First-principles data

Compound  Symmetry  Functional  ε1 at 633 nm  Imaginary dielectric function ε2(633 nm)
Sc5ZnAl4  #123  DFT (r2SCAN)  -0.75  29